Relaxed structures from a DFT study of the reaction Hf-O + H2S → Hf-SH + H-O of one molecule with one Hf-O bond in amorphous HfO2

They can include metastable forms, forms that only their symmetry keeps from distorting, and reference structures, such as a clean host or a free molecule. Many lattices were held, and may come from another functional. Learned potentials proposed many of the starting structures, and made any amorphous part.

A cell of the film after the reaction (2 H, 36 Hf, 72 O and 1 S atoms), relaxed in r2SCAN+rVV10:
111
Lattice="10.9357 -0.0286 -0.0295 -0.025 11.1974 -0.152 -0.031 -0.1551 10.9693" pbc="T T T"
Hf 2.226 5.999 0.031
O 3.543 9.01 -0.031
Hf 10.393 8.097 0.1
O 4.388 6.268 0.199
O 10.343 0.86 0.334
O 7.802 0.764 0.516
Hf 8.139 5.586 0.564
O 2.289 0.159 1.052
O 9.301 4.028 1.091
Hf 5.183 8.156 1.069
O 2.86 4.457 1.234
O 1.281 7.344 1.167
O 4.305 2.419 1.251
Hf 6.011 1.173 1.414
Hf 4.897 4.424 1.359
O 6.689 6.776 1.447
Hf 2.057 9.259 1.408
O 5.646 10.293 1.382
Hf 2.319 2.228 1.567
O 9.543 6.881 1.571
Hf 9.208 10.911 1.642
O 0.572 3.375 1.805
O 10.744 9.305 1.89
O 6.479 3.105 2.069
O 3.512 7.964 2.248
O 8.247 9.346 2.661
O 8.134 5.216 2.905
O 7.782 0.695 2.953
Hf 10.245 4.43 2.965
O 5.728 8.407 3.115
O 5.097 5.234 3.177
O 2.428 9.999 3.222
O 5.263 0.743 3.342
Hf 9.786 8.054 3.322
Hf 6.504 10.252 3.379
O 10.252 0.211 3.505
O 2.041 1.672 3.482
Hf 6.731 6.648 3.561
Hf 7.226 3.587 3.817
O 9.151 3.013 3.9
O 10.767 6.275 3.852
Hf 3.786 8.388 4.21
Hf 1.101 10.913 4.399
O 0.757 4.139 4.533
O 8.253 7.422 4.585
O 2.799 6.569 4.703
O 10.816 9.159 4.744
Hf 8.921 1.102 4.869
O 4.147 3.134 4.883
O 6.616 5.04 5.124
O 5.005 10.05 5.148
O 7.367 10.858 5.126
Hf 4.998 1.35 5.165
O 6.889 2.168 5.168
Hf 4.298 5.223 5.231
O 5.328 7.137 5.15
O 0.259 1.542 5.348
Hf 1.981 2.672 5.277
Hf 1.027 5.899 5.539
O 2.515 9.207 5.458
O 3.037 0.793 5.701
H 9.515 7.015 5.746
O 2.59 4.537 6.267
O 10.333 7.09 6.309
O 9.501 10.964 6.289
O 9.165 2.358 6.626
O 1.07 10.811 6.593
Hf 6.738 6.373 6.753
Hf 10.567 9.291 6.837
Hf 6.468 10.128 6.768
Hf 3.123 10.405 6.883
O 4.89 5.574 7.115
O 7.238 8.321 7.052
O 5.351 0.853 7.21
Hf 10.784 1.23 7.33
O 8.448 5.375 7.27
O 1.562 2.378 7.412
O 0.469 5.102 7.447
S 1.888 8.112 7.628
O 4.787 9.578 7.867
Hf 8.386 3.423 8.139
O 6.392 3.809 8.161
Hf 2.116 4.118 8.32
Hf 10.028 6.199 8.398
O 9.621 8.269 8.368
O 7.469 10.387 8.532
O 10.588 10.857 8.618
Hf 5.526 2.062 8.79
O 6.5 6.628 8.787
H 1.555 7.865 8.906
O 2.823 10.953 8.896
O 3.99 3.372 8.999
O 7.504 1.81 9.093
O 9.959 2.089 9.07
O 3.044 5.772 9.091
Hf 5.067 5.275 9.202
Hf 7.661 8.387 9.213
O 9.32 4.494 9.61
Hf 8.786 0.336 9.799
Hf 4.534 10.102 9.809
O 0.402 6.665 9.89
O 1.104 4.323 10.074
O 8.682 6.87 10.169
Hf 1.19 0.018 10.261
O 5.273 0.755 10.345
O 5.99 8.717 10.266
O 1.514 1.99 10.616
O 0.879 9.324 10.6
O 8.906 9.523 10.709
Hf 10.647 3.042 10.799
O 6.293 4.459 10.791

A cell of the film with the gas or its products, at a minimum along the reaction's path (2 H, 36 Hf, 72 O and 1 S atoms), relaxed in r2SCAN+rVV10:
111
Lattice="10.9357 -0.0286 -0.0295 -0.025 11.1974 -0.152 -0.031 -0.1551 10.9693" pbc="T T T"
Hf 2.236 6.019 -0.012
O 3.518 9.083 0.001
O 4.375 6.29 0.113
Hf 10.397 8.076 0.125
O 10.355 0.885 0.31
O 7.812 0.718 0.462
Hf 8.153 5.594 0.507
Hf 5.161 8.171 1.037
O 2.253 0.171 1.134
O 9.303 4.031 1.069
O 1.288 7.344 1.14
O 2.87 4.487 1.204
O 4.303 2.429 1.265
Hf 4.908 4.422 1.289
O 5.634 10.294 1.327
Hf 6.037 1.182 1.394
O 6.676 6.785 1.387
Hf 2.048 9.259 1.493
Hf 2.322 2.254 1.587
O 9.54 6.876 1.563
Hf 9.172 10.889 1.595
O 0.578 3.384 1.784
O 10.747 9.3 1.931
O 6.522 3.115 1.96
O 3.5 7.955 2.24
O 8.233 9.348 2.629
O 7.733 0.69 2.882
Hf 10.237 4.411 2.95
O 8.133 5.23 2.866
O 5.152 5.165 3.129
O 5.704 8.417 3.08
O 5.248 0.733 3.304
Hf 6.49 10.248 3.341
O 10.173 0.288 3.449
Hf 9.739 8.007 3.373
O 2.377 9.876 3.417
O 2.005 1.611 3.479
Hf 6.715 6.654 3.503
Hf 7.194 3.616 3.741
O 9.118 3.017 3.869
O 10.734 6.237 3.857
Hf 3.791 8.345 4.248
Hf 0.944 10.999 4.278
O 0.769 4.063 4.479
O 2.814 6.46 4.625
O 8.17 7.456 4.562
O 10.795 9.172 4.671
O 4.167 3.113 4.811
Hf 8.862 1.143 4.873
Hf 5.037 1.334 5.14
O 6.914 2.196 5.109
O 6.63 5.035 5.092
O 5.329 7.107 5.086
O 7.327 10.899 5.085
Hf 4.332 5.186 5.2
O 4.972 10.086 5.163
O 0.255 1.558 5.336
Hf 2.022 2.645 5.279
Hf 1.044 5.823 5.485
O 3.103 0.823 5.708
O 2.731 8.815 5.813
O 9.52 10.934 6.239
O 2.636 4.485 6.267
O 1.129 10.737 6.449
O 10.866 7.176 6.45
O 9.169 2.323 6.623
Hf 6.811 6.388 6.683
Hf 10.639 9.218 6.756
Hf 6.499 10.174 6.773
Hf 3.189 10.411 6.835
O 7.168 8.346 7.021
O 4.93 5.612 7.07
O 5.445 0.921 7.189
O 8.529 5.406 7.217
Hf 10.805 1.179 7.297
O 1.6 2.315 7.396
O 0.472 4.965 7.416
O 4.834 9.68 7.893
Hf 8.446 3.464 8.116
O 6.447 3.841 8.102
H 2.437 7.189 8.18
O 9.54 8.292 8.22
S 1.96 8.478 8.179
Hf 2.115 4.05 8.31
Hf 10.12 6.266 8.269
O 7.511 10.405 8.519
O 10.68 10.847 8.596
O 6.565 6.614 8.738
Hf 5.592 2.108 8.775
O 2.851 11.055 8.905
O 10.032 2.091 9.03
O 4.034 3.408 8.996
O 3.024 5.8 8.982
O 7.566 1.861 9.108
Hf 5.092 5.306 9.134
Hf 7.667 8.385 9.182
H 1.626 8.627 9.501
O 9.344 4.501 9.61
Hf 8.833 0.347 9.762
O 0.427 6.732 9.824
Hf 4.546 10.162 9.832
O 1.119 4.348 10.062
O 8.724 6.893 10.135
O 5.964 8.71 10.217
Hf 1.221 0.074 10.289
O 5.307 0.808 10.334
O 1.559 2.025 10.628
O 6.299 4.476 10.725
O 0.871 9.368 10.679
O 8.947 9.512 10.677
Hf 10.65 3.066 10.777

A cell of the film with the gas or its products, at a minimum along the reaction's path (2 H, 36 Hf, 72 O and 1 S atoms), relaxed in r2SCAN+rVV10:
111
Lattice="10.9357 -0.0286 -0.0295 -0.025 11.1974 -0.152 -0.031 -0.1551 10.9693" pbc="T T T"
Hf 2.231 6.001 -0.028
O 3.542 9.088 -0.012
O 4.391 6.279 0.138
Hf 10.402 8.054 0.122
O 10.313 0.892 0.332
O 7.789 0.695 0.447
Hf 8.165 5.573 0.5
Hf 5.152 8.094 1.033
O 9.301 4.012 1.079
O 1.283 7.335 1.136
O 2.187 0.166 1.178
O 2.877 4.47 1.191
O 4.304 2.413 1.292
Hf 4.912 4.408 1.297
O 5.614 10.289 1.252
Hf 6.027 1.178 1.399
O 6.686 6.742 1.398
Hf 2.05 9.241 1.466
Hf 2.321 2.252 1.598
O 9.534 6.858 1.558
Hf 9.146 10.857 1.591
O 0.582 3.382 1.785
O 10.734 9.288 1.928
O 6.529 3.1 1.971
O 3.487 7.906 2.214
O 8.214 9.316 2.603
O 7.712 0.66 2.867
O 8.156 5.215 2.894
Hf 10.246 4.396 2.96
O 5.159 5.153 3.133
O 5.69 8.398 3.061
O 5.233 0.672 3.304
Hf 6.495 10.22 3.319
O 10.153 0.271 3.439
Hf 9.754 7.984 3.375
O 2.389 9.869 3.374
O 2.01 1.609 3.489
Hf 6.728 6.635 3.51
Hf 7.215 3.599 3.746
O 10.768 6.23 3.831
O 9.131 2.985 3.868
Hf 3.777 8.275 4.196
Hf 0.937 10.982 4.245
O 0.763 4.059 4.503
O 2.83 6.413 4.591
O 8.173 7.46 4.555
O 10.799 9.169 4.658
O 4.182 3.094 4.805
Hf 8.865 1.114 4.887
Hf 5.043 1.321 5.136
O 6.931 2.162 5.094
O 6.641 5.016 5.097
O 5.33 7.09 5.08
O 7.299 10.851 5.067
Hf 4.344 5.159 5.202
O 4.914 10.03 5.223
O 0.251 1.538 5.324
Hf 2.019 2.627 5.292
Hf 1.054 5.823 5.494
O 3.127 0.814 5.724
O 2.614 8.778 5.677
O 2.647 4.468 6.262
O 9.515 10.916 6.254
O 10.768 7.139 6.386
O 1.143 10.745 6.418
O 9.181 2.308 6.622
Hf 6.816 6.362 6.692
Hf 3.199 10.292 6.702
Hf 10.701 9.178 6.758
Hf 6.485 10.152 6.779
O 7.169 8.327 7.03
O 4.939 5.589 7.07
O 5.509 0.921 7.161
O 8.541 5.391 7.225
Hf 10.816 1.156 7.295
O 1.602 2.301 7.395
O 0.486 4.962 7.408
O 4.814 9.714 7.921
S 1.978 8.291 8.037
Hf 8.468 3.455 8.113
O 6.473 3.831 8.087
O 9.568 8.287 8.227
Hf 2.134 4.051 8.305
Hf 10.142 6.259 8.252
O 7.45 10.385 8.558
O 10.665 10.841 8.607
Hf 5.618 2.1 8.748
O 6.575 6.584 8.738
H 2.437 9.944 8.785
O 4.05 3.36 8.944
O 10.047 2.077 9.035
O 3.058 5.723 9.039
O 2.782 10.9 8.978
O 7.585 1.854 9.108
Hf 5.092 5.276 9.134
Hf 7.699 8.348 9.161
H 1.603 8.452 9.323
O 9.344 4.485 9.624
Hf 8.81 0.331 9.748
O 0.407 6.679 9.849
Hf 4.699 10.114 9.912
O 1.12 4.322 10.053
O 8.729 6.872 10.131
O 6.006 8.62 10.235
O 5.277 0.831 10.322
Hf 1.087 0.074 10.388
O 1.564 2.006 10.636
O 6.292 4.444 10.724
O 0.868 9.346 10.673
O 8.949 9.501 10.668
Hf 10.648 3.072 10.773

A cell of the film after the reaction (2 H, 36 Hf, 72 O and 1 S atoms), relaxed in r2SCAN+rVV10:
111
Lattice="10.9357 -0.0286 -0.0295 -0.025 11.1974 -0.152 -0.031 -0.1551 10.9693" pbc="T T T"
Hf 2.23 6.003 -0.043
O 3.508 9.096 -0.02
O 4.383 6.278 0.129
Hf 10.388 8.024 0.136
O 10.328 0.848 0.31
O 7.794 0.684 0.447
Hf 8.154 5.559 0.503
Hf 5.139 8.096 1.029
O 2.203 0.147 1.142
O 9.297 3.995 1.067
O 1.279 7.317 1.138
O 2.868 4.459 1.17
O 4.292 2.393 1.276
Hf 4.897 4.391 1.288
O 5.602 10.273 1.258
Hf 6.023 1.158 1.396
O 6.678 6.748 1.384
Hf 2.032 9.234 1.483
Hf 2.311 2.219 1.583
O 9.527 6.833 1.567
Hf 9.132 10.833 1.589
O 0.576 3.353 1.772
O 6.513 3.084 1.963
O 10.719 9.264 1.951
O 3.479 7.916 2.218
O 8.201 9.299 2.614
O 7.695 0.64 2.86
Hf 10.24 4.379 2.948
O 8.134 5.204 2.869
O 5.153 5.143 3.121
O 5.679 8.386 3.058
O 5.219 0.664 3.304
Hf 6.475 10.208 3.326
O 10.133 0.268 3.432
Hf 9.734 7.972 3.392
O 2.365 9.867 3.384
O 2.012 1.583 3.481
Hf 6.713 6.626 3.5
Hf 7.198 3.591 3.736
O 10.74 6.213 3.844
O 9.117 2.981 3.855
Hf 3.762 8.28 4.213
Hf 0.905 10.973 4.244
O 0.775 4.048 4.472
O 2.823 6.404 4.58
O 8.152 7.432 4.572
O 10.771 9.16 4.67
O 4.18 3.085 4.792
Hf 8.844 1.111 4.883
Hf 5.032 1.307 5.139
O 6.923 2.155 5.085
O 6.633 5.008 5.087
O 5.317 7.079 5.075
O 7.288 10.846 5.068
Hf 4.338 5.15 5.191
O 4.909 10.013 5.216
O 0.245 1.549 5.31
Hf 2.022 2.611 5.28
Hf 1.052 5.809 5.478
O 2.592 8.762 5.692
O 3.132 0.82 5.759
O 2.639 4.459 6.249
O 9.504 10.929 6.24
O 10.82 7.142 6.41
O 1.117 10.762 6.392
O 9.176 2.32 6.609
Hf 6.812 6.356 6.682
Hf 10.711 9.176 6.774
Hf 6.466 10.148 6.775
Hf 3.146 10.278 6.751
O 7.136 8.319 7.034
O 4.939 5.567 7.06
O 5.538 0.925 7.161
O 8.54 5.4 7.223
Hf 10.802 1.158 7.278
O 1.603 2.291 7.401
O 0.467 4.938 7.391
O 4.791 9.731 7.926
Hf 8.48 3.462 8.107
O 6.482 3.831 8.088
S 1.97 8.424 8.108
Hf 10.15 6.263 8.247
O 9.539 8.277 8.204
Hf 2.12 4.058 8.284
O 7.453 10.377 8.548
O 10.647 10.822 8.585
Hf 5.652 2.095 8.747
O 6.559 6.578 8.739
O 4.035 3.309 8.924
O 2.858 0.063 9.027
H 2.985 1.034 9.014
O 10.053 2.066 9.026
O 3.063 5.71 9.019
O 7.608 1.859 9.115
Hf 5.091 5.262 9.123
Hf 7.688 8.34 9.162
H 1.645 8.732 9.374
O 9.356 4.481 9.618
Hf 8.808 0.316 9.742
O 0.415 6.692 9.836
Hf 4.664 10.105 9.897
O 1.119 4.318 10.044
O 8.723 6.858 10.13
O 5.983 8.637 10.223
Hf 1.079 0.024 10.347
O 5.293 0.812 10.314
O 1.553 1.974 10.613
O 6.278 4.428 10.72
O 0.823 9.343 10.719
O 8.933 9.474 10.67
Hf 10.653 3.06 10.759

A cell of the film with the gas or its products, at a minimum along the reaction's path (2 H, 36 Hf, 72 O and 1 S atoms), relaxed in r2SCAN+rVV10:
111
Lattice="10.9357 -0.0286 -0.0295 -0.025 11.1974 -0.152 -0.031 -0.1551 10.9693" pbc="T T T"
Hf 2.235 6.055 -0.066
O 3.478 9.014 0.034
O 6.31 4.89 0.084
Hf 10.429 8.072 0.098
O 4.339 6.324 0.198
O 10.304 0.813 0.288
O 7.75 0.792 0.409
Hf 8.146 5.678 0.595
O 2.211 0.132 1.12
O 9.28 4.051 1.052
O 1.286 7.332 1.139
Hf 5.134 8.193 1.133
O 4.253 2.38 1.242
O 2.809 4.475 1.158
Hf 5.973 1.124 1.421
Hf 4.813 4.405 1.371
O 5.678 10.242 1.4
Hf 2.266 2.217 1.54
O 6.791 7.038 1.47
Hf 2.015 9.244 1.513
O 9.663 6.856 1.582
Hf 9.138 10.869 1.565
O 0.564 3.404 1.738
O 10.727 9.303 1.919
O 6.449 3.076 1.961
O 3.463 7.995 2.329
O 8.217 9.332 2.695
O 7.705 0.625 2.837
O 8.155 5.348 2.796
Hf 10.3 4.509 2.895
O 5.104 5.272 3.12
O 5.624 8.451 3.217
O 5.178 0.687 3.31
O 10.146 0.29 3.414
O 1.864 1.584 3.422
Hf 9.725 8.029 3.378
Hf 6.485 10.248 3.403
Hf 6.708 6.733 3.537
O 2.311 9.84 3.494
Hf 7.302 3.685 3.597
O 9.207 3.082 3.787
O 10.706 6.294 3.971
Hf 0.918 11.046 4.274
O 0.806 4.139 4.419
Hf 3.712 8.384 4.361
O 3.978 3.098 4.568
O 8.168 7.469 4.635
O 6.992 2.126 4.748
O 2.812 6.473 4.656
O 10.732 9.197 4.686
Hf 8.864 1.178 4.817
O 6.689 5.09 4.967
Hf 4.894 1.335 5.107
Hf 1.952 2.686 5.219
Hf 4.317 5.186 5.165
O 5.291 7.091 5.176
O 4.848 10.096 5.205
O 7.197 10.978 5.19
O 0.187 1.591 5.332
Hf 1.06 5.881 5.542
O 2.977 0.807 5.584
O 2.699 8.755 6.046
O 9.465 10.988 6.19
O 2.664 4.477 6.263
S 6.065 3.12 6.499
O 1.079 10.732 6.485
O 9.118 2.378 6.593
O 0.141 7.327 6.644
Hf 6.819 6.404 6.652
Hf 10.523 9.301 6.741
Hf 6.348 10.119 6.823
Hf 3.153 10.466 6.838
H 6.618 1.977 6.951
O 7.147 8.345 7.015
O 5.062 5.399 7.086
O 8.48 5.371 7.247
O 5.032 0.692 7.344
Hf 10.745 1.233 7.292
O 1.563 2.329 7.379
H 5.083 3.308 7.422
O 0.458 4.957 7.375
O 4.706 9.421 7.875
Hf 8.406 3.457 8.193
O 9.476 8.286 8.196
Hf 2.134 4.082 8.297
Hf 10.143 6.274 8.278
O 7.372 10.312 8.575
O 10.589 10.835 8.55
O 6.536 6.62 8.724
O 7.487 1.601 8.757
Hf 5.499 1.965 8.938
O 6.539 3.803 8.924
O 2.72 10.797 8.856
O 4.016 3.365 9.042
O 3.076 5.778 8.988
O 9.909 2.074 9.051
Hf 7.625 8.342 9.209
Hf 5.125 5.332 9.278
O 9.428 4.507 9.571
Hf 8.756 0.286 9.729
O 0.484 6.782 9.754
Hf 4.464 9.987 9.772
O 1.118 4.349 10.031
O 8.753 6.882 10.144
Hf 1.14 -0.018 10.276
O 5.919 8.644 10.263
O 5.191 0.643 10.386
O 1.496 1.966 10.586
O 0.876 9.316 10.643
O 8.898 9.493 10.687
Hf 10.633 3.087 10.75

A cell of the film with the gas or its products, at a minimum along the reaction's path (2 H, 36 Hf, 72 O and 1 S atoms), relaxed in r2SCAN+rVV10:
111
Lattice="10.9357 -0.0286 -0.0295 -0.025 11.1974 -0.152 -0.031 -0.1551 10.9693" pbc="T T T"
Hf 2.227 6.039 -0.019
O 3.5 9.057 0.025
O 6.304 4.85 0.093
Hf 10.444 8.079 0.12
O 4.34 6.315 0.223
O 10.329 0.812 0.29
O 7.767 0.941 0.301
Hf 8.13 5.683 0.605
O 9.264 4.06 1.048
O 2.239 0.148 1.134
Hf 5.134 8.193 1.114
O 4.252 2.377 1.198
O 2.812 4.471 1.215
O 1.28 7.348 1.156
Hf 5.983 1.16 1.348
O 5.687 10.276 1.281
Hf 4.827 4.383 1.41
O 6.777 7.016 1.471
Hf 2.037 9.262 1.506
Hf 2.261 2.248 1.563
O 9.647 6.859 1.603
Hf 9.173 10.906 1.57
O 0.534 3.417 1.759
O 10.741 9.335 1.921
O 6.424 3.069 2.038
O 3.469 7.986 2.312
O 8.225 9.346 2.604
O 7.706 0.649 2.767
O 8.125 5.303 2.814
Hf 10.244 4.512 2.916
O 5.162 5.218 3.183
O 5.636 8.47 3.177
O 5.193 0.678 3.252
Hf 6.502 10.268 3.341
O 10.131 0.288 3.442
O 1.789 1.564 3.412
Hf 9.73 8.061 3.369
Hf 6.721 6.739 3.547
O 2.313 9.826 3.492
Hf 7.242 3.664 3.708
O 9.157 3.069 3.813
O 10.709 6.317 3.966
Hf 3.722 8.361 4.346
Hf 0.941 11.052 4.282
O 3.835 3.074 4.406
O 0.742 4.145 4.456
O 8.181 7.539 4.587
O 2.829 6.447 4.656
O 10.701 9.242 4.708
Hf 8.857 1.169 4.837
O 6.957 2.053 4.831
O 6.76 5.146 5.042
Hf 4.822 1.331 5.051
O 7.297 10.829 5.125
Hf 1.919 2.702 5.208
Hf 4.354 5.151 5.213
O 5.303 7.099 5.152
O 4.85 10.084 5.168
O 0.164 1.576 5.361
Hf 1.065 5.9 5.532
O 2.922 0.789 5.568
O 2.704 8.748 6.028
O 2.663 4.468 6.273
O 9.424 11.031 6.309
S 5.654 3.167 6.464
O 1.076 10.731 6.508
O 9.121 2.412 6.597
Hf 6.779 6.413 6.701
O 0.15 7.345 6.651
Hf 10.523 9.318 6.751
Hf 6.333 10.085 6.766
Hf 3.161 10.449 6.837
O 7.158 8.325 7.052
O 5.042 0.616 7.238
H 4.571 3.5 7.2
O 8.498 5.394 7.239
O 4.979 5.63 7.176
Hf 10.759 1.255 7.325
O 1.565 2.346 7.407
O 0.453 4.979 7.383
H 7.772 1.243 7.495
O 4.711 9.402 7.875
Hf 8.404 3.548 8.148
O 9.494 8.31 8.219
Hf 2.094 4.118 8.32
Hf 10.159 6.305 8.295
O 7.48 1.51 8.388
O 7.346 10.3 8.572
O 10.641 10.86 8.584
Hf 5.404 2.022 8.742
O 6.627 6.54 8.803
O 6.546 3.719 8.926
O 2.772 10.826 8.86
O 3.054 5.785 9.043
O 9.816 2.071 9.069
O 3.973 3.391 9.09
Hf 7.63 8.326 9.211
Hf 5.112 5.334 9.312
O 9.431 4.522 9.557
Hf 8.791 0.217 9.726
O 0.496 6.79 9.774
Hf 4.536 10.017 9.772
O 1.092 4.349 10.065
O 8.783 6.903 10.174
O 5.918 8.589 10.235
Hf 1.201 -0.009 10.288
O 5.249 0.717 10.255
O 1.487 1.983 10.612
O 0.884 9.327 10.648
O 8.905 9.536 10.672
Hf 10.603 3.071 10.768

A cell of the film after the reaction (2 H, 36 Hf, 72 O and 1 S atoms), relaxed in r2SCAN+rVV10:
111
Lattice="10.9357 -0.0286 -0.0295 -0.025 11.1974 -0.152 -0.031 -0.1551 10.9693" pbc="T T T"
O 6.528 4.974 -0.079
Hf 2.304 6.005 -0.015
Hf 10.486 8.11 0.033
O 3.527 9.071 -0.014
O 4.405 6.323 0.157
O 10.368 0.808 0.284
O 7.79 0.84 0.376
Hf 8.222 5.726 0.573
O 9.338 4.096 1.019
O 2.228 0.144 1.121
O 1.3 7.343 1.081
Hf 5.172 8.183 1.075
Hf 4.905 4.284 1.157
O 2.852 4.47 1.223
O 5.676 10.26 1.404
Hf 5.975 1.123 1.451
O 4.259 2.308 1.472
O 9.629 6.988 1.524
O 6.83 7.052 1.466
Hf 2.046 9.261 1.467
Hf 2.277 2.226 1.571
Hf 9.145 10.925 1.578
O 6.543 3.068 1.837
O 0.539 3.342 1.766
O 10.77 9.371 1.873
O 3.486 7.986 2.238
O 8.224 9.398 2.627
O 8.142 5.268 2.821
O 7.678 0.699 2.857
Hf 10.217 4.407 2.927
O 5.255 5.114 3.058
O 5.624 8.422 3.178
Hf 9.703 8.066 3.304
O 10.119 0.335 3.413
O 5.224 0.699 3.418
Hf 6.462 10.231 3.376
O 1.901 1.598 3.458
Hf 6.701 6.676 3.507
O 2.332 9.812 3.472
Hf 7.116 3.656 3.639
O 9.055 3.032 3.801
O 10.682 6.28 3.831
Hf 0.919 11.054 4.218
Hf 3.712 8.335 4.27
O 0.733 4.101 4.436
O 2.813 6.461 4.47
O 8.167 7.499 4.53
O 10.714 9.231 4.623
O 4.081 3.131 4.683
Hf 8.788 1.189 4.814
O 6.858 2.258 5.059
O 6.657 5.044 5.06
Hf 4.316 5.173 5.14
O 5.288 7.077 5.138
O 7.242 10.927 5.106
Hf 4.995 1.385 5.238
Hf 1.956 2.691 5.245
O 4.847 10.032 5.226
O 0.207 1.543 5.316
Hf 1.031 5.954 5.387
O 3.006 0.762 5.618
O 2.675 8.631 5.993
O 2.533 4.642 6.152
O 9.408 10.994 6.203
O 1.078 10.691 6.444
O 9.134 2.385 6.557
O 0.113 7.367 6.565
Hf 6.751 6.376 6.661
Hf 10.505 9.318 6.676
Hf 6.394 10.079 6.743
Hf 3.147 10.334 6.737
O 7.229 8.305 6.997
O 4.989 5.372 7.064
O 0.291 5.03 7.247
O 8.51 5.463 7.18
O 5.587 0.785 7.25
Hf 10.707 1.206 7.273
O 1.28 2.516 7.332
S 3.8 2.735 7.576
H 7.479 1.185 7.767
O 4.743 9.482 7.836
Hf 8.533 3.595 8.053
H 3.265 1.659 8.211
Hf 1.863 4.29 8.184
Hf 10.119 6.395 8.249
O 9.53 8.382 8.21
O 6.578 3.826 8.419
O 7.448 10.336 8.514
O 10.651 10.844 8.547
O 7.629 1.608 8.634
O 6.524 6.655 8.709
O 2.777 10.873 8.773
Hf 5.625 2.115 9.004
O 3.122 5.635 9.004
O 9.934 2.076 9.054
Hf 5.168 5.283 9.234
Hf 7.635 8.36 9.16
O 9.472 4.544 9.523
O 0.546 6.792 9.671
Hf 4.517 10.054 9.74
Hf 8.859 0.214 9.764
O 4.628 3.435 10.133
O 1.116 4.361 10.063
O 8.802 6.917 10.063
Hf 1.212 0.014 10.248
O 5.973 8.716 10.243
O 5.25 0.675 10.384
O 1.553 1.986 10.586
O 0.94 9.337 10.586
Hf 10.657 3.071 10.745
O 8.942 9.528 10.664

A cell of the film with the gas or its products, at a minimum along the reaction's path (2 H, 36 Hf, 72 O and 1 S atoms), relaxed in r2SCAN+rVV10:
111
Lattice="10.5653 0.1429 -0.1577 0.1421 10.8623 -0.1032 -0.16 -0.1012 11.0849" pbc="T T T"
O 1.975 2.667 0
Hf 7.604 8.987 0.052
O 4.496 1.292 0.255
O 4.308 3.905 0.302
Hf 10.591 6.452 0.289
Hf 1.502 9.366 0.271
O 8.497 10.824 0.345
O 6.873 2.481 0.525
O 0.331 0.26 0.711
Hf 5.382 5.874 0.844
O 10.479 4.351 0.953
O 6.2 7.742 1.012
Hf 2.329 4.266 1.246
Hf 8.423 3.642 1.316
Hf 4.386 10.461 1.276
O 0.43 8.169 1.434
O 3.553 6.103 1.551
O 6.314 10.19 1.705
Hf 5.261 2.636 1.89
O 9.311 1.962 2.048
O 9.566 6.298 2.046
O 2.291 10.23 1.995
O 6.425 4.416 2.07
O 8.316 8.911 2.145
Hf 8.046 0.272 2.4
Hf 0.565 0.953 2.58
O 1.581 5.636 2.629
O 3.935 1.159 2.651
O 3.693 3.911 2.744
O 1.331 2.879 2.797
O 6.821 1.751 2.947
O 5.428 6.462 3.041
O 4.36 9.092 2.987
Hf 9.896 7.974 3.067
Hf 6.334 8.459 3.108
O 8.591 4.239 3.263
O 9.95 10.736 3.405
Hf 0.045 4.603 3.507
Hf 3.485 5.813 3.623
O 7.764 7.057 3.849
H 4.34 0.569 3.891
Hf 6.838 5.178 3.998
O 1.195 8.56 4.039
Hf 2.966 2.525 4.149
O 5.004 2.731 4.14
Hf 2.755 9.742 4.065
O 1.842 0.766 4.198
O 7.337 10.389 4.188
O 10.568 6.396 4.482
O 4.485 0.226 4.868
O 2.241 4.373 4.858
Hf 6.37 1.473 4.956
O 10.374 3.751 5.143
O 3.06 7.258 5.143
O 9.533 8.498 5.102
O 5.935 8.095 5.244
O 5.093 5.432 5.263
O 8.393 1.649 5.424
Hf 9.069 10.497 5.397
O 6.716 3.411 5.689
O 8.115 5.397 5.679
Hf 1.06 7.44 5.848
Hf 7.844 7.454 5.939
O 2.637 9.983 6.163
Hf 8.737 3.538 6.27
S 3.939 2.667 6.498
Hf 4.595 7.241 6.537
O 1.399 1.805 6.685
Hf 1.29 3.819 6.712
O 7.859 9.383 6.702
O 6.047 0.694 6.91
Hf 4.095 0.084 6.959
Hf 5.658 4.449 7.113
O 9.741 0.248 7.177
O 1.307 5.935 7.26
O 0.669 8.744 7.285
O 6.367 6.461 7.371
H 3.163 2.927 7.576
O 3.961 5.432 7.553
O 10.159 3.768 7.699
O 8.966 7.076 7.678
O 5.141 9.264 7.653
Hf 1.067 0.193 7.8
O 7.516 4.186 8.115
O 3.303 7.749 8.156
Hf 6.961 10.284 8.231
O 3.136 0.682 8.642
O 2.176 3.77 8.728
Hf 10.145 8.359 8.695
O 5.152 3.136 8.897
O 7.621 1.177 8.97
Hf 2.557 5.958 8.975
Hf 7.84 6.099 9.134
O 0.369 1.51 9.231
O 8.629 9.636 9.251
O 0.575 9.934 9.542
O 6.618 7.659 9.574
Hf 4.671 8.337 9.565
Hf 6.977 2.922 9.709
O 9.651 5.325 9.737
Hf 0.226 3.447 9.895
Hf 9.417 0.611 10.009
Hf 3.473 2.341 9.953
O 1.052 7.465 10.044
O 5.946 9.946 10.055
O 4.236 6.421 10.173
O 9.013 2.701 10.458
O 8.919 7.498 10.513
O 7.063 4.892 10.704
O 1.538 5.162 10.677
O 3.354 9.199 10.902
